Simulation summary

With r²SCAN+rVV10, we obtain for one adsorbed Ga atom on an Cu(110) substrate (remark: this method missed its lab check on barriers) an adatom migration barrier for hopping in the most favorable direction of 0.261 eV, a hopping diffusion barrier E_hop along the next-easiest direction after the easiest of 0.899 eV and an E_exch, barrier for swapping with a top-layer atom of 0.307 eV.